Calculated properties

At the GGA-PBEsol level, Y2Cr2CoAl intermetallic (No. 12) (remark: doubtful: the cell and its end members may not have kept one structure) shows a ΔH_mix relative to Y2Cr3Al (R-3m) and Y2Co3Al (R-3m) of 6.805 meV atom⁻¹.